DFT results

Within PBEsol, Th3P4-type Th3As4 is found to have a strong-absorption onset (α = 10 μm⁻¹) of 0.921 eV, a spectral reflectance at 589 nm of 51.05 %, a n(589 nm) of 4.824, an Im(ñ) at 589 nm of 2.346, a n(193 nm) of 1.517 and an Im(ñ) at 193 nm of 2.748.
Within HSE06, phosphorus substituting for antimony (site 2 of 2) in Al5As2Sb3 (space group Cm) (1 in 9) is found to have a computed largest gap near E_F of 1.541 eV and a computed energy separation between the highest filled and lowest empty states of 1.541 eV.
Hf2PtSe3Te3 (space group Cm) was studied in HSE06+D3, where its computed VBM–CBM gap equals 0.73 eV.
Within mBEEF, the (110) surface of Al5Ni3Pt2 (space group P2/m) (10.9 Å film) (remark: doubtful: it includes the strain energy of another functional's geometry) is found to have a surface formation energy of 2.00 J/m².